Calculated properties

| crystal | space group | case | theory | remark | result |
|---|---|---|---|---|---|
| amorphous SiO2 with 1.4 free OH per nm² | - | etch step (*O)3SiF + HF(g) → (*O)2SiF2 + *OH (HF breaking the Si-O back bond), at the Si that starts bonded to F at 1.58, O at 1.63, O at 1.63 and O at 1.65 Å, whose 1.65 Å bond breaks, 1.45 nm² cell | HSE06-D3(BJ)//r2SCAN+rVV10 | not checked against measurements; one patch of a glass that a learned potential made; one site of one small amorphous model; the surface is metastable, as it has a lower form | E_ads of the reactant (negative if bound) -0.57 eV |
| Fe-doped polar orthorhombic Hf0.5Zr0.5O2 (Pca2₁) with Fe on 12.5% of cation sites and charge-compensating vacancies on 3.12% of O sites | - | stress-free, one quasi-random Hf14Zr14Fe4O62 cell | r2SCAN+rVV10 | - | CN_eff(O) 3.3; average bond length lav of O 2.111 Å |
| gas-phase ion-pair formation e⁻ + tBuCl → CH3CClCH3⁺ + CH3⁻ + e⁻ | - | parent molecule: tert-butyl chloride | r2SCAN-D4//ωB97X-D3(BJ) | not checked against measurements | 0 K thermochemical limit for the reaction 10.64 eV |
| fcc Rh(111)/Rh(111) interface with 7.1 × 10¹⁴ C atoms/cm² between the two sides | - | listed from the bottom up, close-packed rows parallel, the two leads twinned | PBEsol + Landauer transport | the same calculation in r2SCAN missed its lab check on sharp joins of pure metals; an idealized interface | area-specific resistance 0.378 fΩ m²; mean electron reflectance 45.0 %; Landauer G/A 1.191 ×10¹⁵ S/m² |
| Ir(CH2CHCH2)(CH2CCH2) on the silicon-terminated IrSi(011) surface, Miller index referred to axes b < a < c | - | - | rev-vdW-DF2 | - | net Bader charge of the adsorbate -1.34 e; work function shift on adsorption at 1 adsorbate per 1.57 nm² -0.50 eV; highest unscaled harmonic adsorbate frequency ω_max 3112 cm-1 |
| w-CoO(0001) with a bridging OH density of 5.7 × 10¹⁴ cm⁻² (Co native oxide model) | - | inhibitor layer of acetic acid (bound by AcOH + OH* → C2H3O2* + H2O), 1.40 nm² cell, 0.7 molecules per nm² | r2SCAN+rVV10 | - | ⟨d(O–Co)⟩ for bonds to the surface 1.98 Å; mean net Bader charge of the largest adsorbed fragment per molecule -0.74 e; change in the cell's dipole moment from the uninhibited surface (positive if its positive end points outward) 0.07 e Å |
| gas-phase reaction ZnHPh → ZnH + Ph | - | - | a collision-limit estimate on CCSD(T)//PBE0-D3(BJ) | not checked against measurements | upper-bound log10 k(p→∞) at 200 °C, with k in s⁻¹ -22.1; upper-bound log10 k(p→∞) at 300 °C, with k in s⁻¹ -15.1; upper-bound log10 k(p→∞) at 400 °C, with k in s⁻¹ -10.3 |
| clean α-Al2O3(0001) | - | Zr atom (in C6H18N3Zr; bonded to 3 N, and to 3 O of the surface) of reacted ZrCp(NMe2)3 (split into C6H18N3Zr (on Al and O) and C5H5 (on Al)), coverage 0.73 per nm² | HSE06 ΔSCF on r2SCAN+rVV10 geometries | its lab check passed, but had no case like this; its calibration, in a metal, may not carry over; other products may be lower; less sure, as electrons probably drifted into a level that the hole pulls down; less sure for a transition metal in a compound | zirconium 3d5/2 ionisation energy referred to the adsorbate-free surface's vacuum level after calibration against a single measured line 186.84 eV |
| gaseous GaMe(AsH3)⁻ | - | doublet, anion of: (arsine)(methyl)gallium | ωB97X-D3(BJ) | more diffuse functions might bind the anion more; the ion is at best metastable | Hirshfeld partial charge on gallium -0.41 e; Hirshfeld charge on the CH₃ ligand -0.40 e; Hirshfeld charge on the arsine ligand -0.20 e; Ga Hirshfeld spin population 0.62; Hirshfeld spin population ρs(CH₃) 0.07; Hirshfeld spin population on the arsine ligand 0.32 |
| gas-phase reaction Ge2H6 + NH3 → GeH3(NH2) + GeH4 | - | - | transition-state theory on PBE0-D3(BJ) | not checked against measurements; the barrier from the reactants' complex may be much higher | decadic logarithm of the rate per molecule (s⁻¹) at T = 200 °C with 100 Pa of the co-reactant -15.2; decadic logarithm of the rate per molecule (s⁻¹) at T = 300 °C with 100 Pa of the co-reactant -11.9; decadic logarithm of the rate per molecule (s⁻¹) at T = 400 °C with 100 Pa of the co-reactant -9.6 |
| fcc Ir(111) / D513 Ni2Al3(11-20) junction | - | listed from the bottom up, matched at 11:2 surface cells, strained by up to 2.6%, each crystal's close-packed rows turned from the last one's by 2° | r2SCAN + Landauer transport | this method missed its lab check on sharp joins of pure metals; an idealized interface | area-specific resistance 1.49 fΩ m²; R̄ (incident from bottom Ir) 80.4 %; ⟨R⟩ from the top Ni2Al3 side 31.8 %; Landauer G/A 0.3775 ×10¹⁵ S/m² |
| slab model of the tetragonal HfO2 (101) surface (P42/nmc, free-standing, 6 cation layers) | - | indexed on a 3.6 × 3.6 × 5.2 Å cell, bare, doped with 2 Nd for Hf and 1 O vacancy per 45 Å² cell, dopants in the middle layers | r2SCAN+rVV10 | not checked against measurements; includes the doped film's leaving its phase | effective coordination number averaged over Nd sites 7.65; avg. bond length (Nd) 2.413 Å; mean Bader charge qB of neodymium 2.18 e; shortest Nd–Nd distance 3.65 Å; separation of the closest Nd–V_O pair 4.02 Å; mean bond-vector change far from the dopant atoms 0.51 Å |
| Ca-doped zinc-blende ZnO (25% of cations replaced) | - | stress-free, one quasi-random Zn36Ca12O48 cell | HSE06 on r2SCAN+rVV10 geometries | this method missed its lab check | computed band gap (counting any defect levels) 3.1 eV |
| α-Ga2O3 | R-3c | Sb on Ga's site, charge +2 | r2SCAN | - | on-site force constant of Sb along the softest direction 37.1 eV/Å²; Sb self-force constant in the principal direction of intermediate stiffness 41.5 eV/Å²; Sb self-force constant along the stiffest principal axis 41.5 eV/Å² |
| gaseous MgH2 | - | name: magnesium dihydride | ωB97X-D3(BJ) | - | ZPE correction 0.261 eV |
| clean (0001) surface of ruthenium | - | inhibitor layer of (dimethylamino)trimethylsilane (bound by SiMe3(NMe2) → SiC5H14N* + ½ H2), 1.57 nm² cell, 0.6 molecules per nm² | r2SCAN+rVV10 | - | fractional surface coverage by the molecules' van der Waals spheres 0.27; diameter of the largest opening between the molecules 7.8 Å; mean vertical distance from the surface to the molecules' topmost atoms 5.4 Å |
| Al substituting for Cu at the coincidence interface of Al-terminated θ-CuAl2(001) with TiN(001) | - | most stable site, one antisite atom per 0.72 nm², matched at 1:4 surface cells, rotated by 0°, TiN strained by 0.3% and 0.3% | r2SCAN | an idealized interface, with no sites tried inside the TiN | distance from the Al antisite atom to the nearest Cu atom 2.39 Å; nearest-neighbour Al-Al distance of the antisite atom 2.57 Å; Voronoi cell volume of the Al antisite atom 14.2 Å³ |
| amorphous phase of In-Ga-Zn-O with 2:1:3 cation stoichiometry | - | O atom (bonded to 1 In, 2 Ga and 1 Zn at 1.84 to 2.18 Å), defect-free, quenched sample 2 | HSE06 on r2SCAN geometries | such values missed their lab check; a learned potential made the glass | NQCC C_Q for ¹⁷O 2.44 MHz |
| ZrN | Fm-3m | C trapped at a vacancy of N | r2SCAN+rVV10 on rescaled r2SCAN geometries | not checked against measurements | log10 of the vacancy concentration per host atom required to trap 50% of the C at 100 °C -81.8; log10 of the vacancy concentration per host atom required to trap 50% of the C at 400 °C -45.1; log10 of the vacancy concentration per host atom required to trap 50% of the C at 800 °C -28.0 |
| V_O near the m-HfO2(001)/a-SiO2 interface | - | 4.6 Å into the amorphous SiO2 from interface 2, at a site bonded to 2 Si | r2SCAN | one site in one model; a metastable level in HSE06; the same calculation in HSE06 missed its lab check | E(+1/0) − Ev, m-HfO2 0.46 eV |
| otherwise H-terminated Si(001)-(2×1) | - | reaction H2O(g) → OH* + H* (dissociative adsorption) at the two atoms of one dimer (bare Si and bare Si), 2.36 nm² cell | HSE06-D3(BJ)//r2SCAN+rVV10 with a ωB97M-V cluster correction | r2SCAN+rVV10 missed its lab check on barriers | activation barrier relative to the adsorbed state 0.38 eV; ΔETS with reactants at infinite separation as reference -0.44 eV; reverse reaction barrier 2.39 eV |
| the reaction C2H2* + O* → CHC* + OH* on Mo(110) | - | - | harmonic transition-state theory on optB88-vdW//rev-vdW-DF2 | the same calculation in rev-vdW-DF2 missed its lab check on barriers | log10 of the forward rate constant in s⁻¹ at 200 °C, per site at unit coverages -5.0; log10 of the forward rate constant in s⁻¹ at 300 °C, per site at unit coverages -1.8; log10 of the forward rate constant in s⁻¹ at 400 °C, per site at unit coverages 0.4; log10 of the reverse rate constant in s⁻¹ at 300 °C, per site at unit coverages 7.7 |
| the gas-phase dissociative electron attachment e⁻ + PI2 → PI + I⁻ | - | - | PBE0-D3(BJ)//ωB97X-D3(BJ) | not checked against measurements | 0 K thermochemical limit for the reaction -0.85 eV |
| NH2/NH-terminated β-Si3N4(0001) (6.0 NH2/nm², 6.0 NH/nm²) | - | etch step (*N)2(*NH)GeF + HF(g) + H2O(g) → (*N)2GeF2···*NH2 + H2O(g) (HF adding across the Ge-N back bond (to *NH), with H2O as the proton's relay; Ge in place of the reacting Si atom), 1.50 nm² cell | HSE06-D3(BJ)//r2SCAN+rVV10 | - | lowest unoccupied energy level of the slab relative to vacuum after the reaction step and removal of any gaseous product -0.82 eV |